Calculations on cubic Cs2PbMnF6 (Fm-3m) with r2SCAN+U, quasi-harmonic to first order yield a mean linear thermal expansivity α (r2SCAN+U, T = 300 K) of 15.8 ×10⁻⁶ K⁻¹, a r2SCAN+U mean CLTE, 300 K to 1000 K of 16.7 ×10⁻⁶ K⁻¹, a mode-averaged Gruneisen parameter ⟨γ⟩ at T = 300 K calculated with r²SCAN+U of 1.29 and an αK_T at 300 K from r²SCAN+U of 2.62 MPa/K.
Calculations on trigonal K2Fe4O7 (P-31m) with r2SCAN+U, quasi-harmonic to first order yield a mean linear thermal expansivity α (r2SCAN+U, T = 300 K) of 9.2 ×10⁻⁶ K⁻¹, a r2SCAN+U mean CLTE, 300 K to 1000 K of 10.6 ×10⁻⁶ K⁻¹ and a mode-averaged Gruneisen parameter ⟨γ⟩ at T = 300 K calculated with r²SCAN+U of 1.27.